Calculated properties

1. monoclinic HfO2, tin–vacancy defect pair (Sn_Hf–V_O), on the O site with 3 Hf neighbours at a mean 2.08 Å, net spin 0 μB at charge +2 and 1 μB at charge +1, in a metastable form at charge +2: HSE06 + one-dimensional multiphonon theory (remark: one charge is never the lowest (negative U); from an extrapolated curve; other routes probably dominate; depends on where the coupling is taken; such values missed their lab check badly, and real capture can be far faster) electron capture cross section by direct multiphonon emission at 300 K for the defect in charge state +2 5e-18 cm², electron capture cross section by direct multiphonon emission at 150 K for the defect in charge state +2 2.1e-18 cm², electron capture cross section by direct multiphonon emission at 450 K for the defect in charge state +2 1.2e-17 cm², direct multiphonon electron capture coefficient at 300 K for the defect in charge state +2 4.6e-11 cm³/s, local Arrhenius activation energy of the electron-capture cross-section σ_n at about 300 K, trap charge +2 before capture 0.05 eV